DFT results

SiC in P63mc, interstitial H at the quadruple Shockley stacking fault (4,4) on (0001), 4H polytype, Zhdanov numbers counted towards the Si face, charge +1, relative to its lowest site in the bulk on the polar fault's lower-energy side
functional: r2SCAN (VASP)
remark: not checked against measurements; a relaxation didn't converge; uncertain by about 0.01 eV from the potential step across the fault
site energy (0.6 Å from the fault's middle towards the anion face, beside 1 C): 0.322 eV
site energy (0.8 Å from the fault's middle towards the cation face, beside 1 C): 0.134 eV
site energy (2.1 Å from the fault's middle towards the cation face, beside 1 C): 0.159 eV
site energy (2.2 Å from the fault's middle towards the anion face, beside 1 C): 0.137 eV
site energy (2.8 Å from the fault's middle towards the cation face, beside 1 C): 0.127 eV
site energy (4.7 Å from the fault's middle towards the anion face, beside 1 C): 0.074 eV

Ge in Fd-3m, Bi on Ge's site at the intrinsic stacking fault on (111), charge +1, relative to its site in the bulk
functional: PBEsol on rescaled r2SCAN geometries (VASP)
remark: not checked against measurements
site energy (0.4 Å from the fault's middle, in hexagonal stacking): -0.072 eV
site energy (2.9 Å from the fault's middle, in hexagonal stacking): -0.053 eV

elemental silicon in Fd-3m, substitutional Se on the Si site at the (111) extrinsic stacking fault, charge state 0, relative to its bulk site
functional: PBEsol on rescaled r2SCAN geometries (VASP)
remark: not checked against measurements
site energy (1.2 Å from the fault's middle, in cubic stacking): -0.058 eV
site energy (2.0 Å from the fault's middle, in hexagonal stacking): 0.061 eV
site energy (5.1 Å from the fault's middle, in cubic stacking): -0.089 eV

GaAs in F-43m, interstitial H at the coherent twin boundary on (111), a rotation twin, charge +1, relative to its lowest site in the bulk on the polar fault's lower-energy side
functional: PBEsol on rescaled r2SCAN geometries (VASP)
remark: not checked against measurements; uncertain by about 0.005 eV from the potential step across the fault
site energy (0.1 Å from the fault's middle towards the cation face, beside 1 As): -0.058 eV

indium monophosphide in F-43m, interstitial copper at a coherent (111) twin boundary, rotation-type twin boundary, +1 charge state, with respect to its preferred bulk site on the energetically favored side of the polar interface
functional: PBEsol on rescaled r2SCAN geometries (VASP)
remark: not checked against measurements; uncertain by about 0.005 eV from the potential step across the fault
site energy (1.3 Å from the fault's middle towards the cation face, beside 3 P): 0.001 eV

gallium monophosphide in F-43m, copper interstitial at an intrinsic-type stacking fault with (111) fault plane, charge q = +1, vs. its ground-state bulk site on the polar fault's lower-energy side
functional: r2SCAN (VASP)
remark: not checked against measurements; uncertain by about 0.005 eV from the potential step across the fault
site energy (0.3 Å from the fault's middle towards the anion face, beside 3 P and 3 Ga): 0.026 eV
site energy (1.6 Å from the fault's middle towards the anion face, beside 3 P and 3 Ga): 0.149 eV
site energy (2.8 Å from the fault's middle towards the cation face, beside 3 P and 3 Ga): 0.062 eV
site energy (4.4 Å from the fault's middle towards the anion face, beside 4 P): -0.014 eV
site energy (5.1 Å from the fault's middle towards the cation face, beside 4 P): -0.007 eV
site energy (10.7 Å from the fault's middle towards the anion face, beside 4 P): 0.001 eV

elemental ruthenium in P6₃/mmc, indium impurity atom on the (0001) facet, unreconstructed, B-type step (close-packed, triangular microfacet) on the vicinal (01-19) surface, mean terrace width 10.5 Å, alternating A and B steps, one In per 8.1 Å of step edge, relative to In substituting for a surface-layer Ru atom at the terrace centre
functional: RPBE on rescaled PBEsol geometries
remark: not checked against measurements
site energy (in place of a step-edge Ru atom): -0.22 eV
site energy (in place of a top-layer Ru atom at the step's foot): 1.50 eV
site energy (attached to the step as an adatom, with the extra Ru atom at the bulk's energy): 0.06 eV
site energy (as an adatom on the terrace, with the extra Ru atom at the bulk's energy): 0.55 eV